Computed values

*CH$_3$CH$_2$I → *CH$_3$CHI + *H on CO*-precovered Ir(111), 7.8 CO* nm⁻², surface cell area 1.03 nm²; harmonic transition-state theory on RPBE//rev-vdW-DF2 (remark: the layer rearranges into a higher form than its reference, and a lower one may exist; the barrier may be too high, as the path starts above the reactants' lowest state; the reactant is unbound in this method, so this means little); decadic logarithm of the forward rate coefficient in s⁻¹ at 200 °C -9.3; decadic logarithm of the forward rate coefficient in s⁻¹ at 300 °C -5.6; decadic logarithm of the forward rate coefficient in s⁻¹ at 400 °C -2.9
*RhCl(PF3)2 → *Rh(PF3)2 + *Cl over Rh(100); harmonic transition-state theory on r2SCAN+rVV10//rev-vdW-DF2 (remark: the same calculation in rev-vdW-DF2 missed its lab check on barriers; a bond is so stretched that an adsorbate may be little more than its pieces; it probably has a faster way to split); decadic logarithm of the forward rate coefficient in s⁻¹ at 200 °C 9.7; decadic logarithm of the forward rate coefficient in s⁻¹ at 300 °C 10.1; decadic logarithm of the forward rate coefficient in s⁻¹ at 400 °C 10.4